Simulation summary

When Sc2CoAl4Ge2 (space group I4/mmm, No. 139) is calculated with PET-OMat-S (machine-learned potential), the Hill-averaged shear modulus G_H is 60.24 GPa, the E_VRH is 148.2 GPa, the c11 is 174.5 GPa, the c12 is 46.10 GPa, the c13 is 47.84 GPa and the c33 is 191.2 GPa.
When Vac(S)× (next to 1 Mn and 2 Sn) in Mn2SnS6 (space group C2/m, No. 12) (27-atom supercell, referenced to the pure elements) is calculated with r2SCAN+rVV10, the E_f is 1.80 eV.
When Vac(Cr)× in MgMnCr4Se8 (space group F-43m, No. 216) (simulation box of 28 atoms) is calculated with PBEsol+DMFT, the maximum long-time d-shell magnetic moment in the paramagnetic phase is 4.651 μ_B and the largest equal-time local magnetic moment of any d shell is 4.694 μ_B.
We ran DFT-PBEsol on a thin film exposing the (001) face of ScPdGa (t ≈ 8 Å, outermost Ga atoms replaced with In) and found that its N(E) within ~0.2 eV of E_F is 0.878 states/eV per atom.
When a 2D sheet of Hf3ZrS2Se6 (space group Pm, No. 6) (1-layer-thick film) is calculated with TPSS, the E_vac − E_CBM is 5.07 eV.
When Ge substituting for Sb in In4AlP3Sb2 (space group I-4m2) (1 in 6) is calculated with DFT-HSE06, the calculated gap between the highest occupied and lowest unoccupied levels is 0.000 eV.
We ran DFT-PBEsol on the (0 1 0) facet of TiSn2 (space group Fddd, No. 70) (7.3 Å slab) and found that its specific surface energy is 1.09 J m-2.
When a 2D sheet of PbZnSeTe (space group P3m1, No. 156) (2 layers thick) is calculated with HSE06+D3 (remark: doubtful), the ionisation energy is 5.85 eV.
We ran DFT-r2SCAN on Vac(Y)× in Ba2YAuO6 (space group Fm-3m, No. 225) (simulation box of 40 atoms) and found that its total magnetic moment per cell is 3 μ_B and its highest spin moment of any atom is 0.363 μ_B.
When a neutral Sn-on-Se antisite (next to 2 Hf and 1 Sn) in a sheet of HfSn2S3Se3 (27-atom cell) is calculated with rVV10 (remark: doubtful), the ionisation energy is 5.48 eV.
When the (1 0 0) facet of Cs2CdAsH (space group P2_1/m, No. 11) (21.7 Å slab) is calculated with N12-SX, the E_vac − E_CBM is 0.90 eV.
We ran PET-OMAD-S (machine-learned potential) on Ta3TiMo2Pt2 (space group I4mm, No. 107) and found that its max. Γ phonon freq. (computed cell) is 268.7 cm-1.
We ran DFT-r2SCAN on Sb(i)× in KCdSbCl6 (space group P312, No. 149) (27-atom supercell, referenced to the pure elements) and found that its E_f is 1.95 eV.
We ran DFT-HSE06 on In6GaSn2 (space group C2/m, No. 12) (remark: doubtful: it includes the strain energy of another functional's geometry) and found that its heat of formation is 0.05 eV per atom.
We ran GAM on Co2Pt3Ni4 (space group C2/m, No. 12) and found that its N(E) within ~0.4 eV of E_F is 1.141 states/eV per atom, its near-E_F spin polarization is -73.33 % and its highest spin moment of any atom is 2.015 μ_B.
When the (0 1 0) facet of BaSn5Te6 (space group C2/m, No. 12) (20.4 Å slab) is calculated with DFT-PBEsol, the E_vac − E_CBM is 4.43 eV.
When Vac(Y)× (site 4 of 4) in yttrium aluminium monoclinic (YAM) (60-atom supercell, referenced to the pure elements) is calculated with WC (remark: doubtful: it includes the strain energy of another functional's geometry), the E_f is 14.63 eV.
We ran DFT-r2SCAN on H(O) (site 1 of 6) in TaNbO5 (space group C2, No. 5) (substitution level 1/20) (remark: doubtful: the result may have an error that comes from the set-up or the analysis) and found that its highest spin moment of any atom is 0.360 μ_B.
When FeCoNi4 (space group Pmm2, No. 25) is calculated with SOGGA, the magnetization M is 1.15 μB per atom.
When the (0 1 0) facet of Sc2Pt4AlGe (space group Amm2, No. 38) (3.5 Å slab) is calculated with r2SCAN+SOC, the work function φ is 3.15 eV.
When MnRh2Al3 (space group P4/mmm) is calculated with PET-OMat-S (machine-learned potential), the c44 is 112.8 GPa, the Poisson's ratio (Voigt–Reuss–Hill average) is 0.259, the v_L (polycrystal) is 6.134 km s⁻¹, the transverse elastic wave velocity in the polycrystal is 3.499 km s⁻¹ and the Debye characteristic temperature from elastic data is 488.5 K.
We ran DFT-PBEsol on Mo(Ti) in cubic perovskite strontium titanate (substitution level 1/8) and found that its substitutional energy is 3.85 eV.
We ran DFT-HSE06 on MgCd7Se4Te4 (space group Cm, No. 8) (middle pair) and found that its closest separation of the Mg atom pair is 4.687 Å.
We ran HISS on a 2D sheet of ZrTiSe2Te2 (space group Pm, No. 6) (2 layers thick) and found that its N(E) within ~0.2 eV of E_F is 0.085 states/eV per atom.